DFT results

Calculations on a neutral P monovacancy (site 3 of 4) in In<sub>6</sub>AlP<sub>7</sub> (#119) (28-atom host supercell, chemical potentials taken from the elemental phases) with DFT (LDA) yield a formation energy of 3.00 eV.
Calculations on an In<sub>2</sub>CO(11-20) slab (#187) (7.7 Å thick film) with DFT-PBEsol (remark: doubtful) yield an electronic density of states near the Fermi level (within about 0.2 eV) of 0.047 states/eV per atom.
Calculations on the (11-20) surface of Cd2HgSeTe2 (P3m1) (6.7 Å film) with DFT-PBEsol yield a surface energy of 0.26 J/m2.
Calculations on ZrTi<sub>2</sub>TaSi<sub>8</sub> (#25) with DFT-PBEsol yield an electronic density of states near the Fermi level (within about 0.4 eV) of 0.359 states/eV per atom, a Voigt–Reuss–Hill shear modulus of 99.97 GPa, a Young's modulus E in the Hill approximation of 244.5 GPa and a Poisson's ratio (Voigt–Reuss–Hill average) of 0.223.
Calculations on a 2D form of monoclinic GeP (#12) (2 monolayers) with DFT (LDA) yield a hole effective mass (harmonic mean over directions) of 0.849 m_e.
With DFT (LDA), we obtain for Sb-site Ti (site 2 of 3) in GeBiSb<sub>3</sub>Se<sub>7</sub> (#156) (1/12 substitution) (remark: doubtful: it includes the strain energy of another functional's geometry) an energy of substitution of -1.58 eV.
Calculations on a WAs(110) slab (#109) (5.9 Å thick film) with DFT (LDA) yield a ⟨d<sub>NN</sub>⟩ of 2.501 angstrom, a geometric slab thickness excluding atomic radii of 4.837 angstrom and a shortest interatomic contact of 2.418 angstrom.
Calculations on a neutral Zr monovacancy in rock salt ZrN (#225) (32-atom supercell, N-rich conditions) with DFT-r2SCAN yield a formation energy of -1.09 eV.
With DFT-r2SCAN, we obtain for a neutral C interstitial in ZrTi<sub>3</sub>Mo<sub>4</sub>Si<sub>8</sub> (#5) (32-site supercell) an electronic density of states near the Fermi level (within about 0.4 eV) of 0.554 states/eV per atom.
Calculations on a 2D form of Ge<sub>2</sub>WCrTe<sub>6</sub> (#146) (1-layer-thick film) with DFT (LDA) yield an electronic density of states near the Fermi level (within about 0.2 eV) of 0.841 states/eV per atom, an electron spin polarization in an energy window around E<sub>F</sub> of 0.28 % and a largest atomic spin magnetic moment of 2.920 Bohr magnetons.
Calculations on a neutral O interstitial in In2GaAlN4 (I-4) (32-atom cell) with DFT (LDA) yield a calculated maximum gap around the Fermi energy of 0.664 eV and a calculated electronic gap between occupied and empty levels of 0.664 eV.
With PBE+D3, we obtain for neutral interstitial O in β-H<sub>2</sub>CdO<sub>2</sub> (-1.6% biaxial strain in the (0001) plane of the ordered structure, 45-atom supercell, referenced to the pure elements) (remark: doubtful: it includes the strain energy of another functional's geometry) a formation energy of 1.08 eV.
With SCAN, we obtain for a GaSb(110) slab (6.5 Å thick film) a work function Φ of 4.70 eV. As measured, it has a work function of 4.76 eV (single crystal, (110) face, p-type).
With MACE-MPA-0 (machine-learned potential), we obtain for the (10-11) surface of Ag4Al (R-3m) (10.0 Å film) a surface energy of 0.80 J/m2.
Calculations on a RuSe<sub>2</sub>(100) slab (#58) (9.8 Å thick film) with DFT-PBEsol (remark: doubtful: it includes the strain energy of another functional's geometry) yield a surface energy of 1.74 J/m2.
Calculations on a Ga<sub>4</sub>AlP<sub>4</sub>As(100) slab (#44) (7.8 Å thick film) with DFT-PBEsol yield a ⟨d<sub>NN</sub>⟩ of 2.343 angstrom, a geometric slab thickness excluding atomic radii of 6.462 angstrom and a shortest interatomic contact of 2.317 angstrom.